rhombohedral CaAlC [R3̄m], (011̄8) surface plane
functional: r2SCAN+rVV10
surface energy: 1.1 J/m2

orthorhombic Ni₅Ta₁₁O₃₂ [Cmmm]
functional: r2SCAN
formation energy: -2.7 eV/atom

orthorhombic Fe₇AlB₆ [Amm2]
functional: r2SCAN
largest atomic moment: 2.86 μB
magnetisation: 1.33 T
size of the spin polarisation at Fermi level: 28 %
lead of parallel spins over the best other order: 11 meV per magnetic atom

SrSnS2 [P21/m]
functional: HSE06+D3
theoretical least direct gap: 1.89 eV
theoretical band gap with spin-orbit coupling: 1.83 eV
density: 4.43 g/cm³
energy above competing phases: 65 meV/atom